Task: estimate the r2SCAN on r2SCAN+rVV10 geometries result for a surface Al atom (bonded to 4 O and F; 6.3 Å below the adsorbate-free surface's top heavy atom) beside intact adsorbed MgCp2 on amorphous Al2O3 with a surface fluorine density of 7.2 nm⁻² (coverage 0.90 per nm²) (remark: one small patch, and a learned potential made the glass; the surface is metastable, as it has a lower form; partly dissociated, with a bond stretched by over 18%; a bond of the surface opens).
Answer: ground-state partial charge on Al from Bader analysis 2.51 e and net Bader charge of the core-ionized aluminum atom, core-hole charge included 3.00 e

Q: What does r²SCAN give for a defect pair of an Y-on-Al substitution and the N self-interstitial in 2H-aluminium nitride (charge -3, atom: Al with 5 N at 1.91 to 2.02 Å, 2.0 Å from the defect)?
A: The ground-state q_Bader(Al) is 2.42 e and the Bader charge difference Δq of Al (defective minus pristine crystal) is 0.02 e.